Computed values

According to DFT-PBEsol, a neutral As monovacancy in tetragonal UAsS [P4/nmm, No. 129] (24-atom supercell) (remark: doubtful) has a net spin magnetisation per cell of 17.57 μ_B.